First-principles data

With r2SCAN with HSE06 band edges, we obtain for interstitial Li in hexagonal-diamond Ge (space group P63/mmc) (in the growth that favours it most) a defect formation energy at mid-gap of 0.63 eV.